First-principles data

| Crystal | Case | Functional | Remark | Result |
|---|---|---|---|---|
| V_S vacancy in freestanding 1L-MoS₂ (2H phase) at biaxial strain ε = +4% (tensile) | - | HSE06 | such sites, shapes and spins missed their lab check | total spin magnetisation (q = 0) 0.0 μ_B |
| an O vacancy near the interface of Al2O3 on Si(001) | 1.4 Å into the amorphous Al2O3 from interface 1, the upper (001) face of Si against Al2O3, at a site bonded to 2 Al + 1 Si | HSE06 | one site in one model | total spin magnetic moment (q = +1) 1 μ_B; d_min(Al–Al) across the vacancy, q = +1 3.00 angstrom; largest atomic Hirshfeld spin population, on Si, charge state +1 0.55 μ_B |
| V_O near the Si₄O₅N₂/Si(001) interface | interface 2, depth 1.3 Å into a-Si₄O₅N₂, 2 silicon neighbors | HSE06 | one site in one model | total spin magnetic moment (q = +1) 1 μ_B; d_min(Si–Si) across the vacancy, q = +1 3.63 angstrom; largest atomic Hirshfeld spin population, on Si, charge state +1 0.56 μ_B |
| normal Si-Si linkage near the interface of Si-lattice-matched strained Si₀.₅Ge₀.₅(001) with SiO₂ | 1.4 Å into the Si0.5Ge0.5 from interface 1, at a site bonded to 1 Ge + 1 O + 2 Si | HSE06 | one site in one model | total spin magnetic moment (q = 0) 0.00 μ_B; d_min(Si–Si) across the vacancy, q = 0 2.27 angstrom |